Computed values

Cr3Si-type Mo$_{3}$Al
functional: PBEsol with the coupling to phonons
Sommerfeld coefficient γ: 4.82 mJ/(mol K²)